Computed values

Zn/Sn co-doped rocksalt AlN with 25% Zn and 25% Sn on the cation sites, fully relaxed Al$_{24}$Zn$_{12}$Sn$_{12}$N$_{48}$ supercell, one special quasi-random structure | r2SCAN+rVV10 (remark: not checked against measurements) | a-axis lattice parameter 4.270 Å
layered hexagonal ZnS alloyed with Ca (8.33% of the cation sublattice), flat layers imposed, fully relaxed Zn$_{44}$Ca$_{4}$S$_{48}$ supercell, one special quasi-random structure | r2SCAN+rVV10 (remark: not checked against measurements) | a-axis lattice parameter 3.998 Å | c-axis lattice parameter 5.808 Å
MgO:Cd (rock salt, 2 Cd_Mg in 16 f.u.), one quasi-random cell, stress-free, space group Fmmm, pseudocubic axes a ≤ b ≤ c | PBEsol (remark: not checked against measurements) | cell length a 4.288 Å | b-axis length 4.288 Å | c-axis lattice constant 4.288 Å | V/Z 19.71 Å3 | maximum deviation of the cell angles from 90° 0.2 degrees
NaCl-type ZnO with Ge on 2.08% of cation sites, compensated by 2.08% cation-site vacancies, fully relaxed Zn$_{46}$GeO$_{48}$ supercell, one special quasi-random structure | r2SCAN+rVV10 (remark: not checked against measurements) | a-axis lattice parameter 4.251 Å
periodic anatase TiO$_{2}$/HfO$_{2}$ (100) heterostructure, 3:1 layering, zero stress, P21/m symmetry, ideal-anatase axes | PBEsol (remark: not checked against measurements) | cell length a 3.807 Å | b-axis length 3.834 Å | c-axis lattice constant 9.857 Å | V/Z 35.96 Å3 | maximum deviation of the cell angles from 90° 0.6 degrees
zinc blende AlN with Ga on 8.33% of the cation sites and La on 8.33% of the cation sites, stress-free, one quasi-random Al40Ga4La4N48 cell | LDA (remark: not checked against measurements) | a-axis lattice parameter 4.445 Å
wurtzite ZnO with Na on 25% of the cation sites and In on 25% of the cation sites, stress-free, one quasi-random Zn24Na12In12O48 cell | HSE06 (remark: not checked against measurements) | a-axis lattice parameter 3.434 Å | c-axis lattice parameter 5.297 Å
magnesium and tin co-doped zinc blende GaN, 12.5 at.% Mg and 12.5 at.% Sn on the cation sublattice, fully relaxed Ga$_{36}$Mg$_{6}$Sn$_{6}$N$_{48}$ supercell, one special quasi-random structure | r2SCAN (remark: not checked against measurements) | a-axis lattice parameter 4.578 Å
beryllium- and germanium-codoped wurtzite GaN, with 12.5% and 12.5% of cation sites occupied, respectively, fully relaxed Ga$_{36}$Be$_{6}$Ge$_{6}$N$_{48}$ supercell, one special quasi-random structure | r2SCAN+rVV10 (remark: not checked against measurements) | a-axis lattice parameter 3.129 Å | c-axis lattice parameter 5.096 Å
layered hexagonal AlN (layers constrained to be planar) co-doped with 2.08% Hf on the cation sublattice and 2.08% C on the anion sublattice, fully relaxed Al$_{47}$HfCN$_{47}$ supercell, one special quasi-random structure | r2SCAN+rVV10 (remark: not checked against measurements) | a-axis lattice parameter 3.301 Å | c-axis lattice parameter 4.161 Å
Sr/Hf co-substituted AlN in the layered hexagonal phase, kept flat, with cation-site fractions of 4.17% and 4.17%, respectively, fully relaxed Al$_{44}$Sr$_{2}$Hf$_{2}$N$_{48}$ supercell, one special quasi-random structure | r2SCAN (remark: not checked against measurements) | a-axis lattice parameter 3.349 Å | c-axis lattice parameter 4.248 Å
layered hexagonal GaN alloyed with Sb (16.7% of the cation sublattice), flat layers imposed, fully relaxed Ga$_{40}$Sb$_{8}$N$_{48}$ supercell, one special quasi-random structure | LDA (remark: not checked against measurements) | a-axis lattice parameter 3.265 Å | c-axis lattice parameter 5.337 Å
perovskite-type BaTiO$_{3}$/BaZrO$_{3}$ superlattice with (111) interfaces, 2 and 2 cation planes in turn, stress-free, space group Cm, pseudocubic axes a ≤ b ≤ c | r2SCAN+rVV10 (remark: not checked against measurements) | cell length a 4.088 Å | b-axis length 4.088 Å | c-axis lattice constant 4.096 Å | V/Z 68.45 Å3 | average bond angle at the anions bridging octahedra 177.4 degrees | maximum deviation of the cell angles from 90° 0.1 degrees
Zn/Zr co-substituted GaN in the layered hexagonal phase, kept flat, with cation-site fractions of 8.33% and 8.33%, respectively, epitaxially strained to the (0001) plane of the wurtzite phase at -2% biaxial strain, single Ga$_{40}$Zn$_{4}$Zr$_{4}$N$_{48}$ SQS | r2SCAN (remark: not checked against measurements) | a-axis lattice parameter 3.166 Å | c-axis lattice parameter 5.339 Å
HfS2 (space group P-3m1), 1T polytype | rev-vdW-DF2 | a-axis length 3.619 Å | c-axis lattice parameter 5.846 Å
layered hexagonal (held flat) ZnO with Be on 8.33% of the cation sites, clamped to the wurtzite phase's (0001) plane at +3% biaxial strain, one quasi-random Zn44Be4O48 cell | r2SCAN (remark: not checked against measurements) | a-axis lattice parameter 3.284 Å | c-axis lattice parameter 4.693 Å
layered hexagonal (held flat) Al0.67Sc0.33N with Hf on 2.08% of the cation sites and C on 2.08% of the anion sites, stress-free, one quasi-random Al31Sc16HfCN47 cell | LDA (remark: not checked against measurements) | a-axis lattice parameter 3.419 Å | c-axis lattice parameter 4.249 Å
perovskite SrHfO$_{3}$ supercell of 8 formula units with 1 Hf replaced by W and 1 Sr removed, most favorable arrangement found, cell and ions relaxed, space group P1, referred to pseudo-cubic axes a ≤ b ≤ c | r2SCAN+rVV10 (remark: not checked against measurements) | cell length a 4.044 Å | b-axis length 4.052 Å | c-axis lattice constant 4.066 Å | V/Z 66.63 Å3 | average bond angle at the anions bridging octahedra 160.7 degrees | maximum deviation of the cell angles from 90° 0.2 degrees
Zn/Hf co-doped rocksalt Al$_{0.67}$Sc$_{0.33}$N with 2.08% Zn and 2.08% Hf on the cation sites, fully relaxed Al$_{30}$Sc$_{16}$HfZnN$_{48}$ supercell, one special quasi-random structure | r2SCAN (remark: not checked against measurements) | a-axis lattice parameter 4.238 Å
C-alloyed CaTiO$_{3}$ perovskite with 1 C on the Ti sublattice per 8 formula units, zero stress, P1, pseudocubic a ≤ b ≤ c | LDA (remark: not checked against measurements) | cell length a 3.757 Å | b-axis length 3.775 Å | c-axis lattice constant 3.787 Å | V/Z 53.66 Å3 | average bond angle at the anions bridging octahedra 151.5 degrees | maximum deviation of the cell angles from 90° 2.0 degrees
Ti-site co-substituted BaTiO$_{3}$ perovskite (1 In + 1 Ta, 8-f.u. cell), stress-free monoclinic Cm phase, most stable ordering found, pseudocubic frame with a ≤ b ≤ c | r2SCAN+rVV10 (remark: not checked against measurements) | cell length a 4.024 Å | b-axis length 4.024 Å | c-axis lattice constant 4.090 Å | V/Z 66.24 Å3 | average bond angle at the anions bridging octahedra 173.3 degrees | maximum deviation of the cell angles from 90° 0.2 degrees
MgO:Cd (rock salt, 1 Cd_Mg in 16 f.u.), zero stress, Im-3m, pseudocubic axes a ≤ b ≤ c | LDA (remark: not checked against measurements) | cell length a 4.202 Å | b-axis length 4.202 Å | c-axis lattice constant 4.202 Å | V/Z 18.55 Å3
layered hexagonal (held flat) AlN with B on 8.33% of the cation sites and Y on 8.33% of the cation sites, stress-free, one quasi-random Al40B4Y4N48 cell | LDA (remark: not checked against measurements) | a-axis lattice parameter 3.291 Å | c-axis lattice parameter 4.233 Å
AlN in the zinc blende structure with As on 4.17% of anion sites, relaxed lattice, Al$_{48}$N$_{46}$As$_{2}$ simulation cell | r2SCAN+rVV10 (remark: not checked against measurements) | a-axis lattice parameter 4.416 Å